DFT results

Sr single atom on pristine GaS monolayer, free-standing by HSE06+rVV10 on r²SCAN+rVV10 geometries (remark: not checked against measurements) -> trans-sheet penetration energy barrier measured from the deepest adsorption or binding site 3.18 eV
Mg single atom on pristine InSe monolayer, free-standing by HSE06+rVV10 on r²SCAN+rVV10 geometries (remark: not checked against measurements; may not be converged) -> trans-sheet penetration energy barrier measured from the deepest adsorption or binding site 1.55 eV
isolated Sn atom on unsupported graphene with a carbon divacancy by rev-vdW-DF2 on r²SCAN+rVV10 geometries (remark: not checked against measurements; the highest hop lies on one face, not in the crossing; leaving the opening costs more) -> trans-sheet penetration energy barrier measured from the deepest adsorption or binding site 1.51 eV
Nb single atom on pristine InSe monolayer, free-standing by RPBE on r²SCAN+rVV10 geometries (remark: not checked against measurements; the highest hop lies on one face, not in the crossing; a lower state that displaces an atom of the sheet isn't counted) -> trans-sheet penetration energy barrier measured from the deepest adsorption or binding site 0.63 eV
one Ir atom on free-standing pristine monolayer 1H-MoTe2 by HSE06+rVV10 on r²SCAN+rVV10 geometries (remark: not checked against measurements) -> trans-sheet penetration energy barrier measured from the deepest adsorption or binding site 2.83 eV
Al on free-standing graphene with an O_4 divacancy (O substituting rim carbons) by r²SCAN+rVV10 (remark: not checked against measurements) -> trans-sheet penetration energy barrier measured from the deepest adsorption or binding site 1.61 eV
single Mo atom on free-standing monolayer 1H-MoS2 doped with O at both S sites of one column by RPBE on r²SCAN+rVV10 geometries (remark: not checked against measurements; assumes that the spin changes freely) -> trans-sheet penetration energy barrier measured from the deepest adsorption or binding site 3.70 eV
one Mo atom on free-standing pristine monolayer 1H-MoTe2 by HSE06+rVV10 on r²SCAN+rVV10 geometries (remark: not checked against measurements; assumes that the spin changes freely) -> trans-sheet penetration energy barrier measured from the deepest adsorption or binding site 4.26 eV
single Sn atom on freestanding 1T-SnS2 monolayer with two S vacancies at nearest sites on opposite faces by HSE06+rVV10 on r²SCAN+rVV10 geometries (remark: not checked against measurements) -> trans-sheet penetration energy barrier measured from the deepest adsorption or binding site 2.09 eV
one Sn atom on unsupported monolayer h-BN with a four-atom pore (one B and its three neighbours missing) by HSE06+rVV10 on r²SCAN+rVV10 geometries (remark: not checked against measurements; assumes that the spin changes freely) -> trans-sheet penetration energy barrier measured from the deepest adsorption or binding site 1.69 eV
one W atom on free-standing pristine monolayer 1H-WSe2, at 4% biaxial tension by RPBE on r²SCAN+rVV10 geometries (remark: not checked against measurements; the top is a crossing of two electronic states; assumes that the spin changes freely) -> trans-sheet penetration energy barrier measured from the deepest adsorption or binding site 3.46 eV
one Ru atom on free-standing pristine monolayer 1T-PtSe2 by HSE06+rVV10 on r²SCAN+rVV10 geometries (remark: not checked against measurements; may not be converged) -> trans-sheet penetration energy barrier measured from the deepest adsorption or binding site 1.13 eV